## gas-phase ligand exchange Ru(Me-amd)2(CO)2 + Si2H6 → RuH(Me-amd)(CO)2 + CH3NC(CH3)N(CH3)SiH2SiH3, Me-amd: N,N'-dimethylacetamidinate
r²SCAN-D4//ωB97X-D3(BJ) (ωB97X-V for some structures) results
remark: not checked against measurements
enthalpy of reaction at 298 K: 13.1 kJ/mol

## Ir(Me-amd)(CO)2 + HCl → IrH(Me-amd)Cl(CO)2 (oxidative addition, gas phase), Me-amd: N,N'-dimethylacetamidinate
ωB97M-V//ωB97X-D3(BJ) results
remark: this method missed its lab check on transition metals' reaction enthalpies; the path may end in a higher isomer of the product
enthalpy of reaction at 298 K: -80.1 kJ/mol
Gibbs free energy change for the reaction at 100 °C and 1 bar: -17.5 kJ/mol
Gibbs free energy change for the reaction at 200 °C and 1 bar: -1.0 kJ/mol
Gibbs free energy change for the reaction at 300 °C and 1 bar: 15.3 kJ/mol
Gibbs free energy change for the reaction at 400 °C and 1 bar: 31.5 kJ/mol

## the gas-phase insertion TiI4 + SiCl2 → Ti(SiCl2I)I3
ωB97M-V//ωB97X-D3(BJ) results
remark: this method missed its lab check on transition metals' reaction enthalpies; a species has a lower, rearranged form
enthalpy of reaction at 298 K: -76.7 kJ/mol
Gibbs free energy change for the reaction at 100 °C and 1 bar: -15.7 kJ/mol
Gibbs free energy change for the reaction at 200 °C and 1 bar: 1.8 kJ/mol
Gibbs free energy change for the reaction at 300 °C and 1 bar: 19.3 kJ/mol
Gibbs free energy change for the reaction at 400 °C and 1 bar: 36.7 kJ/mol

## the gas-phase reaction Zr(NMe2)3(NiPr2) → Zr(NHiPr)(NMe2)3 + propene
r²SCAN-D4//PBE0-D3(BJ) results
remark: not checked against measurements
reaction enthalpy at 298 K: 73.7 kJ/mol